First-principles data

1. pristine Rh(111) surface, reaction Et* + H* → C2H6 (ligand's removal by adsorbed hydrogen; following C2H6 → Et* + H*), cell cross-section 0.99 nm² parallel to the surface: r2SCAN+rVV10 (remark: r2SCAN+rVV10's magnetism here may be an artefact) zero-point correction to the activation barrier 0.02 eV, zero-point correction to the reaction energy (to the separated products) 0.18 eV
2. zinc-blende GeSi (space group F-43m, #216), Li at an interstitial site, ordered cell, defect charge +1, defect density 1e20 cm⁻³, scattering by free carriers not included: r2SCAN + T-matrix and Boltzmann transport (remark: this method missed its lab check on dopants that give free carriers; the real, disordered material conducts heat much less well) lattice thermal conductivity at 200 K 159 W/(m K), lattice thermal conductivity at 400 K 81.4 W/(m K), lattice thermal conductivity at 600 K 54.4 W/(m K)
3. gas-phase dissociation MoCpCl2⁻ → MoCl2 + Cp⁻: ωB97M-V//ωB97X-D3(BJ) (remark: not checked against measurements) dissociation energy at 0 K 3.80 eV
4. H-transfer step from adsorbed CH<sub>3</sub>NHC to the Ni(111) surface, CH<sub>3</sub>NHC* → CH<sub>2</sub>NHC* + H*: optB88-vdW//rev-vdW-DF2 (remark: the same calculation in rev-vdW-DF2 missed its lab check) activation barrier from the adsorbed reactant 1.34 eV